Computed values

the study of adsorption in BEEF-vdW (on RPBE's structures) gives a (112) slab of iron cobalt germanide (Fe3Co4Ge) (space group P4/mmm) a σ_BEEF-vdW(ΔE_ads(O)) of 0.23 eV.
the study of adsorption in BEEF-vdW (on RPBE's structures) gives a (001) slab of calcium niobium nitride (CaNbN2) (space group I4_1/amd) (slab: large) a σ_BEEF-vdW(ΔE_ads(O)) of 0.26 eV.
the study of adsorption in BEEF-vdW (on RPBE's structures) gives the (100) surface of Rb2Cd5As4 (space group Cmcm) (slab: large) a σ_BEEF-vdW(ΔE_ads(O)) of 0.43 eV.
the study of adsorption in BEEF-vdW (on RPBE's structures) gives a (001) slab of zirconium sulfide (ZrS) (space group P4/nmm) a σ_BEEF-vdW(ΔE_ads(O)) of 0.51 eV.
the study of adsorption in BEEF-vdW (on RPBE's structures) predicts that a (0001) slab of manganese iron germanide (Mn4FeGe3) (space group P-31m) has a σ_BEEF-vdW(ΔE_ads(O)) of 0.25 eV.
the study of adsorption in BEEF-vdW (on RPBE's structures) predicts that the intermetallic TiW (111) surface (space group Cmmm) has a σ_BEEF-vdW(ΔE_ads(O)) of 0.24 eV, a σ_BEEF-vdW(ΔE_ads(N)) of 0.32 eV and a σ_BEEF-vdW(ΔE_ads(N) − ΔE_ads(O)) of 0.40 eV.
the study of adsorption in BEEF-vdW (on RPBE's structures) predicts that the beta-Pd3Mg (111) surface (space group Pm-3m) has a σ_BEEF-vdW(ΔE_ads(O)) of 0.26 eV, a Bayesian error estimate for the OOH adsorption energy (BEEF-vdW) of 0.36 eV and a Bayesian error estimate (BEEF-vdW) for the difference in oxygen and OOH adsorption energies of 0.17 eV.
the study of adsorption in BEEF-vdW (on RPBE's structures) gives a (0001) slab of iron cobalt germanide (Fe6CoGe) (space group R-3m) a σ_BEEF-vdW(ΔE_ads(O)) of 0.23 eV.
the study of adsorption in BEEF-vdW (on RPBE's structures) predicts that a (0001) slab of platinum selenide (Pt3Se4) (space group R-3m) has a σ_BEEF-vdW(ΔE_ads(O)) of 0.07 eV, a Bayesian error estimate for the OOH adsorption energy (BEEF-vdW) of 0.27 eV and a Bayesian error estimate (BEEF-vdW) for the difference in oxygen and OOH adsorption energies of 0.21 eV.
the study of adsorption in BEEF-vdW (on RPBE's structures) gives a (100) slab of platinum germanide (Pt5Ge2) (space group C2/c) a σ_BEEF-vdW(ΔE_ads(O)) of 0.41 eV, a Bayesian error estimate for the CO adsorption energy (BEEF-vdW) of 0.15 eV and a Bayesian error estimate (BEEF-vdW) for the difference in oxygen and CO adsorption energies of 0.49 eV.
the study of adsorption in BEEF-vdW (on RPBE's structures) gives the B19 PtTi (001) surface a σ_BEEF-vdW(ΔE_ads(O)) of 0.22 eV.
the study of adsorption in BEEF-vdW (on RPBE's structures) predicts that the (110) surface of TaPd2 (space group Immm) (slab: large) has a σ_BEEF-vdW(ΔE_ads(O)) of 0.24 eV.
the study of adsorption in BEEF-vdW (on RPBE's structures) predicts that the anti-CdI2-type Ta2C (0001) surface has a σ_BEEF-vdW(ΔE_ads(O)) of 0.30 eV.
the study of adsorption in BEEF-vdW (on RPBE's structures) predicts that the tau-Co21Ti2B6 (111) surface has a σ_BEEF-vdW(ΔE_ads(O)) of 0.21 eV.
the study of adsorption in BEEF-vdW (on RPBE's structures) gives the (001) surface of Hf4NbN4 (space group I4/m) a σ_BEEF-vdW(ΔE_ads(O)) of 0.44 eV.
the study of adsorption in BEEF-vdW (on RPBE's structures) predicts that the intermetallic TaPt2 (001) surface (space group Cmcm) has a σ_BEEF-vdW(ΔE_ads(O)) of 0.27 eV.
the study of adsorption in BEEF-vdW (on RPBE's structures) predicts that a (131) slab of zirconium titanium nitride (ZrTi5N6) (space group C2/m) has a σ_BEEF-vdW(ΔE_ads(O)) of 0.38 eV.
the study of adsorption in BEEF-vdW (on RPBE's structures) predicts that a (111) slab of tantalum molybdenum boride (TaMoB2) (space group Amm2) has a σ_BEEF-vdW(ΔE_ads(O)) of 0.19 eV.
the study of adsorption in BEEF-vdW (on RPBE's structures) predicts that a (101) slab of platinum gallium germanide (Pt6GaGe) (space group I-42m) has a σ_BEEF-vdW(ΔE_ads(O)) of 0.23 eV, a Bayesian error estimate for the CO adsorption energy (BEEF-vdW) of 0.15 eV and a Bayesian error estimate (BEEF-vdW) for the difference in oxygen and CO adsorption energies of 0.27 eV.
the study of adsorption in BEEF-vdW (on RPBE's structures) gives the intermetallic Fe3Co (100) surface (space group P4/mmm) a σ_BEEF-vdW(ΔE_ads(O)) of 0.20 eV.
the study of adsorption in BEEF-vdW (on RPBE's structures) gives a (10-14) slab of scandium tantalum nitride (ScTaN2) (space group R-3m) (slab: large) a σ_BEEF-vdW(ΔE_ads(O)) of 0.39 eV.
the study of adsorption in BEEF-vdW (on RPBE's structures) predicts that a (10-11) slab of manganese cobalt silicide (Mn3CoSi4) (space group R3) has a σ_BEEF-vdW(ΔE_ads(O)) of 0.22 eV, a σ_BEEF-vdW(ΔE_ads(N)) of 0.18 eV and a σ_BEEF-vdW(ΔE_ads(N) − ΔE_ads(O)) of 0.19 eV.
the study of adsorption in BEEF-vdW (on RPBE's structures) gives a (021) slab of lanthanum germanide (LaGe) (space group Cmcm) a σ_BEEF-vdW(ΔE_ads(O)) of 0.48 eV.
the study of adsorption in BEEF-vdW (on RPBE's structures) gives the C40 NbSi2 (10-11) surface a σ_BEEF-vdW(ΔE_ads(O)) of 0.37 eV.